[r2SCAN] Y3Mg4In7Sn4N18 [P3]: calculated band gap = 0.9 eV
[HSE06] LiCu2TaS4 [P-42m]: calculated band gap = 2.9 eV